Simulation summary

compound  case  functional  remark  segregation energy relative to a substitutional site in bulk TiSi2 (negative = favorable segregation) [eV]
Ru substituting for Ti at the (113) twin boundary in C54 TiSi2  substituting for Ti 3.5 Å from the boundary plane, one solute atom per 0.72 nm², with a the shortest axis and c the longest  DFT (r2SCAN)  not checked against measurements  -0.01